Computed values

Task: estimate the RPBE on r2SCAN+rVV10 geometries result for a short-circuited TiC(111)/Hf0.5Zr0.5O2(001)/TiC(111) capacitor with a polar Pca2_1 film and Ti-terminated electrodes (8 cation planes thick, ordered alloy, rock-salt TiC strained to fit the film, abrupt single-domain model, polarization counted from cubic fluorite, polarized from bottom to top, with one O moved from the film's outermost layer into the electrode at the top interface, one per 79 Å², neutral cell) (remark: the same calculation in r2SCAN+rVV10 missed its lab check; an electrode reconstructed; the defect may be spread over several sites; the film became distorted at an interface).
Answer: energy cost of moving the O atom from the film into the electrode 0.17 eV